Calculated properties

According to DFT (PBEsol), ordered Ge$_{0.75}$Si$_{0.25}$O$_{2}$ [P2/m] has a hole mass (harmonic mean over directions) of 1.258 m_e. According to HSE06@PBE, a freestanding sheet of boron nitride has a computed smallest direct gap of 6.133 eV.